Compound; Space group; Case; Theory; Remark; Result
OH-terminated anatase TiO₂(001) (4.7 terminal OH nm⁻²); -; "Cl atom (in Cl3Ti; bonded to Ti, and to Ti of the surface) of the adsorbed product of the step O-H* + TiCl4 → O-TiCl3* + HCl, θ = 0.78 nm⁻²"; r²SCAN+rVV10; "the real surface's full reconstruction is left out; the product may have lower forms"; "bond length d(Cl-Ti) 2.34 Å; Cl–Ti bond length to the surface 2.67 Å; height relative to the topmost heavy atom of the surface before adsorption 1.0 Å"
Co at the (10-11)[1-210] symmetric tilt grain boundary in hcp Ru; -; one solute atom per 0.66 nm²; RPBE; the same calculation in r2SCAN missed its lab check; solute binding energy at the most stable site relative to a substitutional site in bulk Ru, negative if bound -0.37 eV
hydroxylated m-ZrO₂(1̄11) with 4.5 bridging OH/nm²; -; inhibitor layer of butanethiol (bound by BuSH + OH* → C4H9S* + H2O), 1.33 nm² surface unit cell; HSE06-D3(BJ)//r²SCAN+rVV10; r2SCAN+rVV10 missed its lab check on layers' densities and losses; "incremental reaction energy per molecule from 0 to 0.8 molecules per nm² -0.70 eV; incremental reaction energy per molecule from 0.8 to 1.5 molecules per nm² -0.72 eV; incremental reaction energy per molecule from 1.5 to 2.3 molecules per nm² -0.68 eV; incremental reaction energy per molecule from 2.3 to 3 molecules per nm² -0.24 eV; incremental reaction energy per molecule from 3 to 3.8 molecules per nm² -0.04 eV"
amorphous InGaZnO4; -; "O atom (of a hydroxyl; neighbours In at 2.12 Å (which has 6 O), In at 2.13 Å (6 O); H at 0.963 Å; 0.96 Å from the defect) at interstitial H (charge +1; as a hydroxyl; nearest metals In at 2.6 Å, In at 2.7 Å, Ga at 3.0 Å, Ga at 3.0 Å and Zn at 3.4 Å)"; LAK on r²SCAN geometries; "such values missed their lab check; a learned potential made the glass; the sign means little, as η is near 1"; "oxygen-17 quadrupolar coupling C_Q -7.76 MHz; η (EFG) 0.76"
extra H atom at an interstitial site near the amorphous ZrO₂/amorphous Al₂O₃ interface; -; distance to interface 1 = 2.8 Å, in a-ZrO₂, CN(O) = 1 at q = +1, CN(Zr) = 2 at q = -1; HSE06; "one site in one model; a metastable level; the H stays a proton, with its electrons on the stack's own atoms; this method missed its lab check; includes rebonding"; "charge transition level above the a-ZrO₂ VBM for -1 → 0, at the fixed geometry of the initial charge state 0.21 eV; E_rel (q: -1 → 0, after the vertical transition) 3.03 eV; mass-weighted atomic displacement on charge capture or emission, ΔQ (0/-1) 8.8 amu^½ Å"
cubic AlAs; -; sulfur-on-arsenic substitution, defect charge +1, concentration 1e20 cm⁻³, carrier-phonon scattering not included; PBEsol (partly with r²SCAN force constants) + T-matrix and Boltzmann transport; the same calculation in r2SCAN missed its lab check on dopants that give free carriers; κ_L (300 K, defect mass perturbation only) 52.7 W/m-K
carbon at the coincidence-lattice interface of rhodium (111) with the oxygen-terminated (0001) face of α-quartz SiO₂; -; solute coverage 1 atom per 0.81 nm², 13:4 coincidence cell, 13.9° rotation, SiO₂ strained -1.5% and -1.5%; PBEsol; "the same calculation in r2SCAN missed its lab check; an idealized interface, with no sites tried inside the SiO2; the fracture surfaces are metastable; the bare oxygen-rich face may have a lower form"; effect of solute on work of separation, per solute atom, Rice-Wang (positive = cohesion-enhancing, negative = embrittling), Rh-side fracture surface carrying the solute -0.66 eV
the gas-phase reaction VCl4 + HF → VFCl3 + HCl; -; -; ωB97M(2)//PBE0-D3(BJ); "not checked against measurements; the barrier from the reactants' complex may be much higher"; one-step activation enthalpy at 298 K relative to the separated reactants 47.0 kJ/mol
gas-phase negative-ion formation process FeO + e⁻ → O + Fe⁻; -; -; PBE0-D3(BJ)//ωB97X-D3(BJ); not checked against measurements; reaction threshold energy from thermochemistry at 0 K 3.90 eV
a-HfO₂/a-In₃GaZn₂O₈ stack; -; "Ga atom (bonded to 3 O at 1.85 to 1.98 Å and 1 Zn at 2.48 Å; 5.2 Å from the defect's centre; 1.1 Å into the amorphous In3GaZn2O8 from the interface) at an O vacancy with added H (charge +1; 0.4 Å into the amorphous HfO2 from the interface) in a stack"; PBEsol ΔSCF on HSE06 geometries; "atoms' shifts narrowly missed their lab check; one small model of the interface; atoms move off their sites; the passivant doesn't stay bonded at the defect"; "Ga 2p CLS vs. the same atom with the defect absent -0.09 eV; ΔE_B^initial(Ga 2p) vs. the same atom without the defect 0.46 eV; ΔE_B^final(Ga 2p), screening term only, vs. the same atom without the defect -0.55 eV"
bare platinum(111); -; "reaction HfCl4 → HfCl3* + Cl* at a full inhibitor layer of 3-hexyne (bound by hexyne → C6H9* + ½ H2; 3.0 per nm²), less one molecule per cell,, 1.67 nm² surface unit cell"; optB88-vdW//r²SCAN+rVV10; not checked against measurements; "apparent barrier (transition state vs. separated reactants) -0.80 eV; reaction barrier from the adsorbed state 0.41 eV; increase in TS energy caused by the inhibitor, relative to the uninhibited surface, each at its best site 0.43 eV; ΔE_r for forming the adsorbed products from the non-interacting reactants -0.84 eV"
TaSi2; P6222; randomly placed Si vacancies, 5.8 per 100 lattice sites, or 9% of the Si sites, atoms at rest, averaged over directions; LDA + Kubo-Greenwood on PBEsol geometries; not checked against measurements; "ρ_res 165 μΩ·cm; ρ_res/c (c = defect concentration) 28 μΩ cm per % of sites"